Computed values

Compound	System	Method	Remark	Result
bare tungsten(110)	HfCl4 adsorbed on a full inhibitor layer of CF3C2H4SH (bound by CF3C2H4SH → C3H4SF3* + ½ H2; 6.1 per nm²), less one molecule per cell,, supercell area of 1.48 nm²	r2SCAN+rVV10	not checked against measurements; the reference layer relaxed to a lower form	E_ads of the molecule (negative = bound) -0.39 eV
bare Mo(110)	MoCl5 adsorbed on a full inhibitor layer of (dimethylamino)dimethyl(3,3,3-trifluoropropyl)silane (bound by SiMe2(C2H4CF3)(NMe2) → SiC7H15NF3* + ½ H2; 2.0 per nm²), less one molecule per cell,, 1.54 nm² cell	r2SCAN+rVV10	not checked against measurements	E_ads of the molecule (negative = bound) -6.88 eV
bare ruthenium(0001)	reaction Ru-[C4H10Si]* + HfCl4 → Ru-HfCl3* + [C4H10Si]Cl at a full inhibitor layer of butylsilane (bound by SiH3(nBu) → SiC4H10* + H2; 6.3 per nm²), 1.57 nm² surface unit cell, gas-phase pressure of 10 Pa	transition-state theory on rev-vdW-DF2//r2SCAN+rVV10	not checked against measurements; from a constrained structure, not a true saddle; the final products' energy is unknown; the reference layer relaxed to a lower form; with estimated vibrations	log10 of the net rate per site in s⁻¹ at 150 °C, for this reaction in the absence of competing ones -56.8; log10 of the net rate per site in s⁻¹ at 250 °C, for this reaction in the absence of competing ones -46.1; log10 of the net rate per site in s⁻¹ at 350 °C, for this reaction in the absence of competing ones -38.8
clean TiN(100) surface	reaction [I]* + Ru(EtCp)2 → EtCp* + [I]Ru(EtCp)* (Ru(EtCp)2 = bis(ethylcyclopentadienyl)ruthenium) at a full inhibitor layer of iodoethane (bound by EtI → C2H5* + I*; 1.7 per nm²), less one molecule per cell,, supercell area of 1.78 nm²	rev-vdW-DF2//r2SCAN+rVV10	not checked against measurements	transition-state energy relative to the separated reactants 0.66 eV; E_a from the adsorbed state 2.00 eV; reaction energy before product desorption, relative to the separated reactants -0.05 eV; ΔE_r for non-interacting reactants going to non-interacting products 1.91 eV
NH₂-terminated α-cristobalite SiO₂(101) (4.9 NH₂/nm²)	reaction N-H* + Hf(MeCp)2Me(OMe) → N-Hf(MeCp)2Me* + MeOH (Hf(MeCp)2Me(OMe) = methoxo(methyl)bis(methylcyclopentadienyl)hafnium), 1.63 nm² surface unit cell, gas-phase pressure of 10 Pa	transition-state theory on HSE06-D3(BJ)//r2SCAN+rVV10	r2SCAN+rVV10 missed its lab check on sticking probabilities; the slab has a lower form; the surface is metastable, as it has a lower form	E_a(from adsorbed state, 250 °C) in the Arrhenius rate law 1.19 eV; log10 k_fwd (k_fwd in s⁻¹, adsorbed reactant) at 250 °C -1.5; log k_b (base 10, backward reaction, s⁻¹) at 250 °C 12.8; log10 γ (γ = reaction probability per collision) at 250 °C -11.1
a-HfO₂ with an OH site density of 6.7 sites/nm²	tetrakis(dimethylamido)hafnium adsorbed on a full inhibitor layer of FC6H4NH2 (bound by FC6H4NH2 + OH* → C6H5NF* + H2O; 3.3 per nm²), less one molecule per cell,, 1.19 nm² surface unit cell, gas-phase pressure of 10 Pa	transition-state theory on optB88-vdW//r2SCAN+rVV10	not checked against measurements; one patch of a glass that a learned potential made; with estimated vibrations	log10 of the equilibrium fractional coverage of the molecular (non-dissociated) precursor state at 250 °C, ignoring its reactions -2.4
bare copper(111)	reaction Ru(PhEt)(Et-chd) → Ru(PhEt)* + Et-chd* (Ru(PhEt)(Et-chd) = (1-ethyl-1,4-cyclohexadiene)(ethylbenzene)ruthenium) at a full inhibitor layer of aniline (bound by aniline → C6H6N* + ½ H2; 5.4 per nm²), 1.48 nm² surface unit cell, gas-phase pressure of 10 Pa	transition-state theory on optB88-vdW//r2SCAN+rVV10	not checked against measurements; a surface atom is drawn up, over an unknown barrier; from a constrained structure, not a true saddle; with estimated vibrations	E_a(from adsorbed state, 250 °C) in the Arrhenius rate law 3.46 eV; log10 k_fwd (k_fwd in s⁻¹, adsorbed reactant) at 250 °C -17.5; log10 γ (γ = reaction probability per collision) at 250 °C -28.8
a-MoO₃ with 4.1 OH/nm² (Mo native oxide model)	reaction O-H* + Ru(EtCp)2 → O-Ru(EtCp)* + EtCpH (Ru(EtCp)2 = bis(ethylcyclopentadienyl)ruthenium) at a full inhibitor layer of butanethiol (bound by BuSH + OH* → C4H9S* + H2O; 4.1 per nm²), less one molecule per cell,, supercell area of 1.46 nm²	HSE06-D3(BJ)//r2SCAN+rVV10	not checked against measurements; one patch of a glass that a learned potential made; other bonds change too	ΔE_r for non-interacting reactants going to non-interacting products 0.41 eV